First-principles data

Formula	Space group	System	Theory	Result
AuMg<sub>4</sub>	I4/mmm, No. 139	-	HSE06	electronic density of states near the Fermi level (within about 0.2 eV) 0.305 states/eV per atom
TaS2	R-3m	-2.4% uniaxial strain along [1-100], other dimensions held	HSE06+D3(BJ)	electronic density of states near the Fermi level (within about 0.2 eV) 0.370 states/eV per atom; average v<sub>F</sub> 6.943 10⁵ m/s; strain energy 7.195 meV per atom; σ (uniaxial, tension positive) -5.260 GPa